Computed values

DD-RSH-CAM gives Ag substituting for Pb in macedonite (TiPbO$_3$) (remark: this charge state isn't settled) a distance from the Ag atom to its nearest neighbour, O (charge +1) of 1.94 Å, a displacement of the Ag atom from the lattice site (charge +1) of 1.29 Å, a distance from the Ag atom to its nearest neighbour, O (charge -1) of 2.57 Å and a displacement of the Ag atom from the lattice site (charge -1) of 0.04 Å.
HSE gives Ag substituting for Sc in cubic Sc$_2$O$_3$ (on the 8a site with 6 O neighbours at a mean 2.12 Å) a distance from the Ag atom to its nearest neighbour, O (charge -1) of 2.20 Å, a displacement of the Ag atom from the lattice site (charge -1) of 0.00 Å, a distance from the Ag atom to its nearest neighbour, O (charge -2) of 2.30 Å and a displacement of the Ag atom from the lattice site (charge -2) of 0.41 Å.
HSE predicts that Ag substituting for Zr in ZrHfO$_4$ (No. 2) (an ordered alloy) has a distance from the Ag atom to its nearest neighbour, O (charge +1) of 1.95 Å, a displacement of the Ag atom from the lattice site (charge +1) of 0.64 Å, a distance from the Ag atom to its nearest neighbour, O (charge -1) of 1.94 Å, a displacement of the Ag atom from the lattice site (charge -1) of 0.72 Å, a distance from the Ag atom to its nearest neighbour, O (charge -2) of 2.06 Å and a displacement of the Ag atom from the lattice site (charge -2) of 0.51 Å.
r²SCAN gives Ag substituting for Ge in rutile GeO$_2$ (No. 136) (remark: this charge state isn't settled) a distance from the Ag atom to its nearest neighbour, O (charge +1) of 1.96 Å, a displacement of the Ag atom from the lattice site (charge +1) of 0.00 Å, a distance from the Ag atom to its nearest neighbour, O (charge 0) of 1.96 Å, a displacement of the Ag atom from the lattice site (charge 0) of 0.00 Å, a distance from the Ag atom to its nearest neighbour, O (charge -1) of 2.03 Å and a displacement of the Ag atom from the lattice site (charge -1) of 0.00 Å.